Calculated properties

compound & symmetry & theory & shear modulus [GPa] & Young's modulus [GPa] \\
\hline
cubic MgPtSn & F$\bar{4}$3m & DFT-r2SCAN & 36 & 98 \\